DFT results

We ran DD-RSH-CAM with spin-orbit coupling on rock-salt IK and found that its calculated excess of the smallest direct bandgap over the fundamental bandgap at the DD-RSH-CAM level is 0.00 eV.